First-principles data

* zircon-type HfSiO4, Hf-site Ti, charge -1, spin 1/2, about D2d symmetry, nucleus: Si with 4 O at 1.61 to 1.63 Å, 2.97 Å from the atom with the most spin, mean of 2 alike: HSE06 net spin on the atom (in its Voronoi cell) 0.000 electrons
* 4H-SiC, C-site N paired with C-site Cl, 4H polytype, charge +1, spin 1/2, on the hexagonal site of C and the hexagonal site of C, about C1 symmetry, nucleus: Si with 3 C at 1.83 Å, 1 Cl at 2.43 Å and 2 Si at 2.64 Å, with the most spin: HSE06 net spin on the atom (in its Voronoi cell) 0.309 electrons, net s spin on the atom (in its PAW sphere) 0.013 electrons, net p spin on the atom (in its PAW sphere) 0.129 electrons, net d spin on the atom (in its PAW sphere) 0.015 electrons
* rutile SnO2, Sn-site Zn paired with Sn-site Ta, charge +1, spin 1, about C1 symmetry, nucleus: Sn with 6 O at 2.02 to 2.19 Å, 4.93 Å from the atom with the most spin: HSE06 net spin on the atom (in its Voronoi cell) -0.007 electrons, net s spin on the atom (in its PAW sphere) -0.004 electrons, net p spin on the atom (in its PAW sphere) -0.007 electrons, net d spin on the atom (in its PAW sphere) -0.002 electrons, net f spin on the atom (in its PAW sphere) 0.001 electrons
* diamond (C), substitutional Ag impurity, charge 0, spin 3/2, about Td symmetry, nucleus: Ag with 12 C at 1.90 to 2.58 Å, part of the defect and with the most spin: r²SCAN on HSE06 geometries net spin on the atom (in its Voronoi cell) 0.511 electrons